Simulation summary

compound, system, method, remark, Co 4s AO contribution to the excess-electron MO (optimized anion) [%], N 2p AO contribution to the excess-electron MO (optimized anion) [%], weight of the relaxed anion's excess-electron orbital outside the span of the occupied free-atom shells [%], excess-electron orbital RMS radius (optimised anion) [Å]
gaseous Co(iPr-amd), "name: (N,N'-diisopropylacetamidinato)cobalt", ωB97M-V//ωB97X-D3(BJ), a ground state's spin is unsure, 64, 7, 23, 2.4